C7H11MnN2O4P (P2_1) / r2SCAN+rVV10 / Curie–Weiss temperature -5.7 K